[PBE] K2Au [Fd-3m]: calculated band-gap energy = 0.0 eV
[r2SCAN] Th(CN2)2 [I4/mmm]: average volume per atom = 13 Å³/atom
[r2SCAN] Pd4Cu3In [Im-3m]: phonon-limited resistivity at room temperature along the most conductive direction (r2SCAN) = 4.45 μΩ-cm, r2SCAN electrical resistivity anisotropy ratio (max/min) = 1, phonon contribution to the resistivity at 77 K (Ziman formula, r2SCAN meta-GGA) = 0.86 μΩ-cm, r2SCAN relative temperature coefficient of the electron-phonon resistivity, d(ln ρ)/dT, at room temperature = 0.349 % per K, Drude transport lifetime τtr at room temperature = 50.7 fs, r2SCAN plasma frequency = 4.66 eV
[r2SCAN, of the electrons alone, at long wavelengths] ZrF4 [P42/m]: refraction index = 1.646, n_max − n_min = 0.003; vs lab value: ZrF4 (monoclinic, C2/c): refractive index 1.59 (at 589 nm)
[r2SCAN] Ti3IrC2 [P63/mmc]: E_f = -0.9 eV per atom
[PBEsol] SrGa8 [I4/mmm]: E_f = -0.2 eV per atom
[r2SCAN] CaPbLa2I4 [Imm2]: average volume per atom = 42 Å³/atom
[G0W0 with spin-orbit coupling] Ca2Cd2P2Te [R-3m]: calculated band-gap energy = 1.8 eV
[PBEsol] LiScRhGe [F-43m]: Allen–Dynes logarithmic average frequency = 17.0 meV, clean-limit London penetration depth = 59 nm, coherence length ξ of the defect-free superconductor = 199 nm, superconducting gap anisotropy on the Fermi surface = 18 %, λ⟨ω²⟩ = 229 meV², thermodynamic critical field Hc at 0 K = 22 mT
[PBEsol] LiGaS2 [I-42d]: E_f = -1.0 eV per atom
[r2SCAN+rVV10] CsCaP [P4/nmm]: magnetic moment per atom = 0.0 μB per atom
[r2SCAN with spin-orbit coupling] TlIrBr6 [R-3m]: signed inversion gap at the r2SCAN level (positive if normal, negative if inverted) = 0.49 eV
[HSE06] KTa4O9F3 [P213]: calculated band-gap energy = 5.7 eV
[r2SCAN+rVV10] half-Heusler ScPtBi: E_f = -1.0 eV per atom
[an optimally tuned hybrid with spin-orbit coupling] CsLi(NH2)2 [P6222]: calculated band-gap energy = 5.4 eV
[anisotropic Eliashberg theory in PBEsol] Mg2Cu3Zn [R-3m]: anisotropic Eliashberg Tc = 0.0 K